BaZnO₂(101̄0) on top of PbTi₃O₇(001) by r2SCAN+rVV10 with HSE06 band edges → hole barrier from the film into the substrate -0.294 eV, electron barrier from the substrate into the film 0.399 eV
LaLuO₃(100) on top of ilmenite-type CaSnO₃(101̄4) by r2SCAN+rVV10 with HSE06 band edges → hole barrier from the film into the substrate 0.559 eV, electron barrier from the substrate into the film 2.31 eV
LiCl(100) on top of InNbO₄(110), fit 2 by r2SCAN+rVV10 with HSE06 band edges → hole barrier from the film into the substrate 0.867 eV, electron barrier from the substrate into the film 3.89 eV
NaH(100) on top of InSb(100), fit 2 by r2SCAN+rVV10 with HSE06 band edges → hole barrier from the film into the substrate -2.14 eV, electron barrier from the substrate into the film 2.66 eV
PbBrF(001) on top of rhombohedral InSe(0001) by r2SCAN+rVV10 with HSE06 band edges → hole barrier from the film into the substrate -1.95 eV, electron barrier from the substrate into the film 0.192 eV
Pnnm CaBr2(010) on Pm-3m BaSnO3(100), fit 2 by r2SCAN+rVV10 with HSE06 band edges → hole barrier from the film into the substrate 1.71 eV, electron barrier from the substrate into the film 5.01 eV
PdSe(001) on top of CaHI(001), fit 2 by r2SCAN+rVV10 with HSE06 band edges → hole barrier from the film into the substrate 1.46 eV, electron barrier from the substrate into the film -1.55 eV
HfS₃(001) on top of Rh₂O₃(001) by r2SCAN+rVV10 with HSE06 band edges → hole barrier from the film into the substrate -0.191 eV, electron barrier from the substrate into the film -0.816 eV
Si(110) on top of ZnSe(100), fit 2 by r2SCAN+rVV10 with HSE06 band edges → hole barrier from the film into the substrate 0.852 eV, electron barrier from the substrate into the film -0.373 eV [measured: the interface of Si with ZnSe: valence band offset = 1.25 eV (Si's edge is the higher, Si overlayer on f substrate, photoemission), conduction band offset = 0.22 eV (ZnSe's edge is the higher, amorphous Si on cleaved ZnSe, photoemission)]
Rh₂S₃(100) on top of monoclinic Ga₂O₃(100) by r2SCAN+rVV10 with HSE06 band edges → hole barrier from the film into the substrate 3.01 eV, electron barrier from the substrate into the film -0.0133 eV
R-3 CaMgC2O6(10-14) on F-43m InSb(111)A by r2SCAN+rVV10 with HSE06 band edges → hole barrier from the film into the substrate -4.18 eV, electron barrier from the substrate into the film 2.93 eV
OsAl₂(001) on top of ZnO(101̄0) by r2SCAN+rVV10 with HSE06 band edges → hole barrier from the film into the substrate 2.01 eV, electron barrier from the substrate into the film 0.520 eV
Pmc21 AlGaN2(100) [wurtzite (11-20)] on Fd-3m Si(110) by r2SCAN+rVV10 with HSE06 band edges → hole barrier from the film into the substrate -2.11 eV, electron barrier from the substrate into the film 1.16 eV
cubic CsPbBr₃(100) on top of hexagonal MoTe₂(0001) by r2SCAN+rVV10 with HSE06 band edges → hole barrier from the film into the substrate 0.340 eV, electron barrier from the substrate into the film 0.154 eV
NaO(101̄0) on top of GeSe(001) by r2SCAN+rVV10 with HSE06 band edges → hole barrier from the film into the substrate -1.25 eV, electron barrier from the substrate into the film 1.40 eV
B₆P(0001) on top of Cu₂O(111) by r2SCAN+rVV10 with HSE06 band edges → hole barrier from the film into the substrate -0.599 eV, electron barrier from the substrate into the film 0.652 eV
RbLaS₂(0001) on top of WSe₂(0001) by r2SCAN+rVV10 with HSE06 band edges → hole barrier from the film into the substrate 0.729 eV, electron barrier from the substrate into the film 2.74 eV
Ba₂HfS₄(001) on top of SnO₂(100) by r2SCAN+rVV10 with HSE06 band edges → hole barrier from the film into the substrate 1.79 eV, electron barrier from the substrate into the film 0.559 eV
HgF₂(111) on top of hexagonal MoTe₂(0001) by r2SCAN+rVV10 with HSE06 band edges → hole barrier from the film into the substrate -2.16 eV, electron barrier from the substrate into the film -0.885 eV
B₆O(011̄2) on top of Ta₃N₅(110) by r2SCAN+rVV10 with HSE06 band edges → hole barrier from the film into the substrate 0.537 eV, electron barrier from the substrate into the film 1.11 eV
GaP(110) on top of ZnSiAs₂(110) by r2SCAN+rVV10 with HSE06 band edges → hole barrier from the film into the substrate -0.386 eV, electron barrier from the substrate into the film 0.133 eV
ScPtSb(110) on top of Cu₂SiS₃(010) by r2SCAN+rVV10 with HSE06 band edges → hole barrier from the film into the substrate 1.06 eV, electron barrier from the substrate into the film -0.673 eV
AgInSe₂(103) on top of WS₂(0001) by r2SCAN+rVV10 with HSE06 band edges → hole barrier from the film into the substrate -0.226 eV, electron barrier from the substrate into the film -0.848 eV
HfS₂(0001) on top of cubic GeTe(111) by r2SCAN+rVV10 with HSE06 band edges → hole barrier from the film into the substrate -1.88 eV, electron barrier from the substrate into the film -0.318 eV